First-principles data

Formula & System & Method & Remark & Result \\
\hline
strontium substituted for lead at the head-to-tail 90° (101) domain boundary in tetragonal PbTiO₃ & charge state 0, defect at fractional coordinates (0, 0, 0) of the nonpolar parent cell, one defect per 89 Å² of domain wall & r2SCAN+rVV10 & not checked against measurements; a lower bound & highest overall energy barrier for domain-wall motion past the defect in the easier direction 0.087 eV; largest overall uphill energy for the domain wall to get past the defect, harder of the two directions 0.087 eV; clean-wall barrier for an equal wall area 0.043 eV \\
elementary step CH₃NC(C)O* + * → CH₃NCO* + C* on Ru(101̄1) & - & rev-vdW-DF2 & not checked against measurements & ΔEr (each adsorbed species calculated separately) -0.66 eV \\